| Formula | Symmetry | Functional | Spin-splitting energy ΔE (VB) [meV] | Valence-band linear Rashba/Dresselhaus spin-splitting coefficient [eV Å] | Energy separation of the spin-split conduction bands [meV] | Spin-splitting strength α in the conduction band [eV Å] |
|---|---|---|---|---|---|---|
| C10H4Cl5NO2S | P-1 | r²SCAN + SOC | 0.00 | 0.00 | 0.00 | 0.00 |
| CH2N5Rb | Pnma | r²SCAN + SOC | 0.00 | 0.00 | 0.00 | 0.00 |